Calculated properties

GFN1-xTB (tight binding) predicts that NbTi₃C₄ [Cmmm] has a volume of 9 Å³/atom.
AM05 gives MnHfF₆ [Fm3̄m] a volume of 17 Å³/atom.
HISS gives chalcopyrite MgSiN2 [I-42d] a volume of 10 Å³/atom.
r2SCAN+rVV10 predicts that Zr₃IrRh₂Zn₃ [P6̄2m] has a volume of 17 Å³/atom.